DFT results

V2AlC in P6_3/mmc, K diffusing by the vacancy mechanism, substitutional on the Al site, paired with V_Al | RPBE on r2SCAN geometries (remark: the same calculation in r2SCAN missed its lab check) | Ea for diffusion at constant cv: 0.26 eV
TiC in Fm-3m, Pd diffusing by the vacancy mechanism, substitutional on the C site, paired with V_C | r2SCAN meta-GGA (remark: this method missed its lab check) | Ea for diffusion at constant cv: 2.66 eV
RhAl in Pm-3m, Co diffusing by the vacancy mechanism, substitutional on the Rh site, paired with V_Rh | RPBE on r2SCAN geometries (remark: the same calculation in r2SCAN missed its lab check; an upper bound) | Ea for diffusion at constant cv: 3.15 eV
TaN in P-62m, W diffusing by the vacancy mechanism, substitutional on the Ta site, paired with V_Ta | r2SCAN meta-GGA (remark: this method missed its lab check; may not be converged with the cell's size; a lower path may be missing) | Ea for diffusion at constant cv: 3.95 eV